Computed values

monoclinic Hg3Se2Te (0 1 0) (Cc), film 6.7 angstroms in thickness / mBEEF / computed band gap: 0.91 eV
orthorhombic cesium palladium hydride (Cs2PdH2) (Pnnm) / HISS+SOC / computed band gap: 2.69 eV
hafnium tantalum carbide (Hf5TaC6), slab model of the (010) surface, ≈15-Å-thick layer, film plane {110} in the underlying cubic frame, outermost C exchanged for Ge / HISS / computed band gap: 0.00 eV
GaAl2BN4 (I-4), (100) surface, 4.2 Å film / DFT-HSE06 / computed band gap: 2.62 eV
orthorhombic Sr-Ca-Ag compound SrCaAg3 (Cmcm) / v2-sregTM / computed band gap: 0.00 eV
cubic bismuth selenide (Bi5Se8) (F-43m) / DFT-HSE06 / computed band gap: 0.00 eV
tetragonal calcium manganese germanide (CaMn4Ge6) (I-42m), (0 0 1) slab, film 8.7 angstroms in thickness / HSEsol / computed band gap: 0.00 eV
Fe2Pt3Ni (P4/mmm), (110) surface, 7.6 Å film / HSEsol / computed band gap: 0.00 eV
L12 FePd3 (3 1 1), film 6.9 angstroms in thickness / HSE03 / computed band gap: 0.00 eV [lab value: bulk FePd3 (Pm-3m): band gap = 0 eV (a metal, no gap)]
La2Rh2In (P4/mbm), (100) surface, 3.8 Å film / HSE12 / computed band gap: 0.00 eV
tetragonal Ni-Pt compound NiPt (0 0 1) (I41/amd), film 3.8 angstroms in thickness / DFT-HSE06 / computed band gap: 0.00 eV [lab value: bulk Pt0.5Ni0.5 (alloy, disordered fcc, Fm-3m): band gap = 0 eV (a metal, no gap)]
tetragonal Ba-Au-Ag compound Ba5AuAg4 (1 1 0) (P4/mmm), film 5.6 angstroms in thickness / DFT-r2SCAN / computed band gap: 0.00 eV